Calculated properties

We ran transition-state theory on RPBE with r2SCAN+rVV10's prefactor on Cu/Ag(100), single adatom at a close-packed step (remark: the same calculation in r2SCAN+rVV10 missed its lab check on barriers) and found that its rate per path of hopping along the step's foot (25 °C) is 7.1e+06 s⁻¹, its rate per path of hopping along the step's foot (100 °C) is 1e+08 s⁻¹, its rate per path of hopping along the step's foot (250 °C) is 2.1e+09 s⁻¹ and its rate per path of hopping along the step's foot (400 °C) is 1.1e+10 s⁻¹.

We ran ωB97M-V//ωB97X-D3(BJ) on gaseous RhF(NH2) (name: amidofluororhodium) (remark: a ground state's spin is unsure; spin-contaminated) and found that its N 2p share of the orbital emptied by vertical ionization is 84 %, its Rh 4d share of the orbital emptied by vertical ionization is 14 % and its root-mean-square radius of the orbital emptied by vertical ionization is 1.3 Å.

We ran r2SCAN meta-GGA on Zn at the Zr position in HfZrO₄ (Cmmm, orthorhombic) and found that its distance from the Zn atom to its nearest neighbour, O (charge +3) is 1.87 Å, its displacement of the Zn atom from the lattice site (charge +3) is 1.41 Å, its distance from the Zn atom to its nearest neighbour, O (charge +2) is 1.88 Å, its displacement of the Zn atom from the lattice site (charge +2) is 1.21 Å, its distance from the Zn atom to its nearest neighbour, O (charge -1) is 2.09 Å and its displacement of the Zn atom from the lattice site (charge -1) is 0.08 Å.

We ran transition-state theory on optB88-vdW//r2SCAN+rVV10 on the reaction Hf(OtBu)4 → C16H35HfO4* + H* (by C-H scission; Hf(OtBu)4 = tetrakis(tert-butoxo)hafnium) at a full inhibitor layer of acetic acid (bound by AcOH → C2H3O2* + ½ H2; 7.4 per nm²), less one molecule per cell, on W (110), bare (1.48 nm² cell, gas at 10 Pa) (remark: not checked against measurements; a higher saddle may lie on the way; assumes that the H is carried off; with estimated vibrations) and found that its log10 of the net rate per site in s⁻¹, ignoring competing reactions (150 °C) is -35.1, its log10 of the net rate per site in s⁻¹, ignoring competing reactions (250 °C) is -29.9 and its log10 of the net rate per site in s⁻¹, ignoring competing reactions (350 °C) is -26.1.

When an O atom (bonded to 4 In; 3.42 Å from the defect) at an O vacancy holding one H (charge -1; as H on metal; the missing O was bonded to 3 In; nearest metals In at 1.9 Å, In at 2.0 Å, In at 2.4 Å, In at 2.7 Å and Zn at 4.0 Å) in amorphous In-Zn-O with In:Zn = 5:1 is calculated with r2SCAN meta-GGA (remark: not checked against measurements; a learned potential made the glass; the structure isn't a minimum in HSE06; it may ionize in a larger cell; metals trap two of the electrons, and in HSE06 such forms are almost never as stable as charge +1; without the cell's charged background, about 0.2 eV higher per unit of positive charge; with the core hole its sign may differ), the initial-state O 1s binding-energy shift (relative to its element's mean in the defect-free film) is 0.30 eV and the initial-state O 1s binding-energy shift (relative to the same atom without the defect) is -0.15 eV.

We ran ωB97M-V/C-PCM//B3LYP-D4 on the aqueous oxidation of the Si-H bond of Si(OSiH3)3-H (a cluster model of silicon's native oxide) by peracetic acid with HF (3 further explicit waters, etchant at 1 mol/L, its parts already together, multistep oxidation) (remark: this method missed its lab check) and found that its Gibbs energy of the reactant complex relative to the separated reactants (25 °C) is 37.8 kJ/mol, its Gibbs energy of the intermediate relative to the separated reactants (adduct, 25 °C) is 83.3 kJ/mol, its Gibbs energy of the second transition state relative to the separated reactants (H-O forms, Si-H breaks, O-O breaks and 2 H transfers, 25 °C) is 121.9 kJ/mol and its Gibbs energy of the product complex relative to the separated reactants (25 °C) is -417.2 kJ/mol.

We ran r2SCAN on r2SCAN+rVV10 geometries on a C atom (in C10H18HfNO; bonded to H, O and 2 C) of the adsorbed product of the step O-Hf(C5H5)(NMe2)2* + iPrOH → O-Hf(C5H5)(NMe2)(OiPr)* + HNMe2 (earlier: HfCp(NMe2)3 binds at O-H and loses NMe2 as HNMe2) on α-cristobalite SiO₂(101) surface with 4.9 single silanol groups per nm² (coverage 0.61 per nm²) (remark: the product may have lower forms) and found that its Bader charge of C (ground state) is 0.54 e, its Bader charge of C (with the core hole, counting its charge) is -0.55 e and its adsorbate's gain of Bader electrons with the core hole (which overstates the charge transfer) is 0.08.

When an O atom (bonded to 1 In and 3 Zn; 3.80 Å from the defect) at interstitial H (charge +1; as a hydroxyl; nearest metals Zn at 2.3 Å, Zn at 2.4 Å, Zn at 2.4 Å, Zn at 2.5 Å and Zn at 2.9 Å) in amorphous In-Zn-O with In:Zn = 1:5 is calculated with r2SCAN meta-GGA (remark: such values missed their lab check; a learned potential made the glass; includes a lasting rearrangement of the glass), the quadrupole coupling C_Q of ¹⁷O is -1.52 MHz and the field-gradient asymmetry η is 0.70.

When Ru on Al's site in wurtzite AlN (P63mc) (charge +1, no free-carrier scattering, 1e20 defects/cm³, averaged over directions) is calculated with HSE06 (partly with r2SCAN force constants) + T-matrix and Boltzmann transport (remark: the same calculation in r2SCAN missed its lab check on dopants that give free carriers; the defect's scattering is probably a little low; from a small supercell, whose images affect the defect strongly), the lattice thermal conductivity at 200 K is 179 W/(m K), the lattice thermal conductivity at 400 K is 105 W/(m K) and the lattice thermal conductivity at 600 K is 76.0 W/(m K).

When a C₃≡Si• centre near the nitrided SiO₂/4H-SiC interfaces on the polar faces (0.7 Å into the 4H-SiC from interface 1, the Si face, (0001), of 4H-SiC against nitrided SiO2, total charge 0, reaction: Si• + HF → Si-F + H) is calculated with r2SCAN+rVV10 + transition-state theory with a kT/h prefactor (remark: one path at one site in one model; the products have a lower arrangement; not checked against measurements), the log10 of the zero-point-corrected reverse rate per second (at 125 °C) is -0.4 and the log10 of the zero-point-corrected reverse rate per second (at 400 °C) is 5.3.

We ran scalar-relativistic r2SCAN on an isolated neutral Si–Tl atom pair (lowest electronic state found, spin-unrestricted) and found that its net number of unpaired spins (0.6 Å apart) is 1, its net number of unpaired spins (0.7 Å apart) is 1, its net number of unpaired spins (0.8 Å apart) is 1, its net number of unpaired spins (0.9 Å apart) is 1, its net number of unpaired spins (1 Å apart) is 1 and its net number of unpaired spins (1.1 Å apart) is 1.

We ran scalar-relativistic r2SCAN on an isolated pair of neutral B and Ba atoms (lowest electronic state found, the interaction energy over the bare nuclei's repulsion) (remark: not checked against measurements) and found that its screening function (1 Å apart) is 0.0155, its screening function (1.1 Å apart) is 0.0112, its screening function (1.2 Å apart) is 0.00790, its screening function (1.3 Å apart) is 0.00550, its screening function (1.4 Å apart) is 0.00378 and its screening function (1.5 Å apart) is 0.00252.

When the reaction C2H5* → CH3CH* + H* on Si-terminated ZrSi2(021) (axes c < a < b) is calculated with optB88-vdW//rev-vdW-DF2 (remark: the same calculation in rev-vdW-DF2 missed its lab check), the activation barrier from the adsorbed reactant is 1.07 eV.

We ran RPBE//rev-vdW-DF2 on the reaction SiH3N(C(CH3)(NCH3))(CH3)* → SiH2N(C(CH3)(NCH3))(CH3)* + H* on Ru(10-15) (remark: not checked against measurements) and found that its reaction energy (each species adsorbed separately) is -0.34 eV.

We ran CCSD(T) with measured sublimation enthalpies on the reaction MoF6(g) + 3/4 Si2Cl6(g) + 9/4 H2(g) → Mo(s) + 3/2 SiF4(g) + 9/2 HCl(g) and found that its reaction enthalpy at 298 K is -5.84 eV.

We ran r2SCAN-D4//ωB97X-D3(BJ) on the gas-phase dissociative ionization e⁻ + BMe2Et → BMe2⁺ + C2H5 + 2 e⁻ (remark: not checked against measurements) and found that its thermochemical threshold energy at 0 K is 9.99 eV.